First-principles data

DSH predicts that dialuminum trisulfide (Al2S3) in Imm2 (in the unit cell of Al2Se3) has a calculated direct gap E_g,dir of 4.073 eV. In the lab, unstrained Al2S3 (α, P61) shows a band gap of 4.1 eV (300 K).
DFT-PBEsol gives CdIn2SnO6 in R3 a lowest Γ-point phonon frequency excluding acoustic modes (imaginary reported as negative) of 101.1 cm^-1.
DFT-PBEsol predicts that Ga2BP3 in P3m1 has a cell volume per atom of 17.1 Å3/atom.
mBEEF gives VNIBr3 in P-1 (remark: doubtful) a conduction-band effective mass of 5.38 m0.
vdW-DF-C09 predicts that BaZnGa in P4/nmm has a cell volume per atom of 25.8 Å3/atom.
DFT-PBEsol gives ZnGa2STe2Se in P1 (ε_biax = -0.8% in the (100) plane) a lowest Γ-point phonon frequency excluding acoustic modes (imaginary reported as negative) of 63.65 cm^-1.
B1WC gives magnesium telluride (MgTe) in P4_2/mnm a calculated band gap of 3.32 eV. Measurements on MgTe (phase not stated) find a band gap of 3.49 eV.
TASK predicts that TiZrGe in Pmm2 has an electronic DOS in a window of about ±0.2 eV centered on the Fermi energy of 0.720 states/eV per atom.
PET-MAD-S 1.6+D3(BJ) (machine-learned potential) gives MgHgSiGeP4 in I-4 a formation enthalpy of -0.27 eV atom⁻¹.
DFT-HSE06 predicts that MoFe2GaN in P4/mmm (remark: doubtful) has a total magnetic moment per atom of 0.86 μB per atom.
DFT-PBEsol predicts that RaS2 in C2/c (remark: doubtful) has a conduction-band effective mass of 0.44 m0.
rev-vdW-DF2+SOC gives CoPt2Cu in Pmmm an electronic DOS in a window of about ±0.2 eV centered on the Fermi energy of 0.946 states/eV per atom, a highest spin moment of any atom of 1.872 Bohr magnetons and a largest single-atom μ_orb (magnitude) of 0.077 Bohr magnetons.